TPSS run on monoclinic Y₂ZrO₅ (C2/c), Cl incorporated on the O sublattice (ClO) (site 3 of 3), 1 of 20 replaced finished: net spin magnetization integrated over the cell = 1 μ_B, largest local magnetic moment (spin contribution) = 0.277 μ_B
r2SCAN run on tetragonal RuCoCu₂Al₄ (P4mm) finished: net spin magnetization integrated over the cell = 1.681 μ_B, largest local magnetic moment (spin contribution) = 0.688 μ_B
r2SCAN+rVV10 run on monoclinic LaVO₄ (P2₁/c), Lu incorporated on the vanadium sublattice (Lu(V)), 1 of 4 replaced finished: net spin magnetization integrated over the cell = 2 μ_B, largest local magnetic moment (spin contribution) = 0.891 μ_B
WC run on LaOH (R-3m), Cl substituting for O, 1 in 8 finished: net spin magnetization integrated over the cell = 1 μ_B, largest local magnetic moment (spin contribution) = 0.185 μ_B
r2SCAN+D3(BJ) run on monoclinic Ca₂Nb₂O₇ (C2/m), Na incorporated on the Ca sublattice (NaCa), 1 of 6 replaced finished: net spin magnetization integrated over the cell = 1 μ_B, largest local magnetic moment (spin contribution) = 0.136 μ_B
r2SCAN run on ramsdellite TiO₂, Rh incorporated on the Ti sublattice (RhTi), 1 of 8 replaced finished: net spin magnetization integrated over the cell = 1 μ_B, largest local magnetic moment (spin contribution) = 0.556 μ_B
PBEsol run on Mg2SiO4 (P-3m1), Zr substituting for Mg (site 1 of 2), 1 in 8 (remark: doubtful: the moment doesn't fit the electron count, so bands are partly filled on this k-mesh) finished: net spin magnetization integrated over the cell = 1.498 μ_B, largest local magnetic moment (spin contribution) = 0.990 μ_B
vdW-DF-cx run on rhombohedral YTl₂GaI₆ (R3), neutral H interstitial defect (Hᵢ), 30-atom supercell finished: net spin magnetization integrated over the cell = 1 μ_B, largest local magnetic moment (spin contribution) = 0.391 μ_B